Compound  Symmetry  Case  Functional  Result
TiWNi$_4$  C2/m, No. 12  under biaxial strain of -2% in the (010) plane  DFT-PBE  lattice constant a 8.390 Å; lattice constant b 2.829 Å; lattice constant c 6.782 Å; density 10.52 g/cm³; mean distance to the nearest neighbour 2.541 Å; shortest distance from W to its first shell of neighbours 2.540 Å
Hf$_2$TiMoSi$_4$  Pm, No. 6  -  revPBE  density of states within about 0.2 eV of the Fermi level 0.523 states/eV per atom